DFT results

Y₂Co₃Al₉ in Cmcm
functional: DFT (r2SCAN)
bulk modulus B: 120 GPa

TiGeO₄ in I4₁md
functional: r2SCAN with independent particles and HSE06's gap
Abbe number Vd: 22.4
polarization anisotropy of the absorption onset: 0.18 eV
IPA optical dielectric constant: 4.88
maximum theoretical power conversion efficiency (PCE) of a solar absorber layer 500 nm thick: 0.2 %
linear absorption coefficient at a wavelength of 589 nm: 0.00 per μm

Pd₅ZnAs in P4/mmm
functional: DFT (r2SCAN)
bulk modulus B: 164 GPa

Rb₂S₃ in Cmc2₁
functional: r2SCAN+rVV10
remark: without LO-TO splitting
highest optical phonon frequency at Γ: 463 cm⁻¹

(101)-oriented KAuSn surface in Pnma
functional: DFT (r2SCAN)
WF: 2.09 eV

(101̄0)-oriented SrIn₂As₂ surface in P6₃/mmc
functional: r2SCAN+rVV10
γ_surf: 0.77 J/m²

antifluorite Li2Te in Fm-3m
functional: r2SCAN+rVV10
ΔEf: -1.18 eV atom⁻¹
experimental value: formation enthalpy = -85 kcal/mol (298 K)

BaSnGe3O9 in P-6c2, gap: HSE06, wavelength: 589, thickness: 500
functional: DFT (r2SCAN)
computed Kane parameter Ep for the transition across the lowest direct bandgap: 0.00 eV

Fe13Pt3 in Amm2, (010) surface
functional: DFT (r2SCAN)
γ_surf: 2.31 J/m²

(011̄)-oriented Ag₂CdZn₃Ga₂S₈ surface in P1
functional: r2SCAN+rVV10
γ_surf: 0.50 J/m²

Y₂In₂Se₅ in P3m1
functional: r2SCAN+rVV10
shear modulus μ: 11 GPa
Young modulus: 30 GPa

TlBa2FeO5 in C2/c
functional: r2SCAN+U
bulk modulus B: 82 GPa

Cu2Ga2SeS3 in C2
functional: Boltzmann equation in r2SCAN
fraction of the phonon thermal conductivity carried by interband tunneling at 300 K (r2SCAN BTE): 1.41 %
ratio of largest to smallest principal lattice thermal conductivity at 300 K from the phonon Boltzmann equation at the r²SCAN level: 1.18
minimum principal component of κph(300 K) from the BTE at the r²SCAN level: 8.33 W m⁻¹ K⁻¹
mean relative phonon linewidth at 300 K (BTE, r2SCAN): 2.53 %
average κL (r2SCAN, 300 K): 9.12 W m⁻¹ K⁻¹

Cu₃Pt₃S₈ in R3̄m
functional: DFT (r2SCAN)
shear modulus μ: 27 GPa
Young modulus: 71 GPa

Li₂SrBr₄ in Pnma
functional: DFT (r2SCAN)
ΔEf: -2.01 eV atom⁻¹

InTe in P6₃/mmc
functional: r2SCAN+rVV10
crystallographic density Dx: 5.60 g/cm^3
ΔE vs. competing phases: -40 meV per atom
atomization energy per atom: 3.01 eV atom⁻¹
experimental value: InTe (I4/mcm): density = 6.29 g/cm³ (298 K)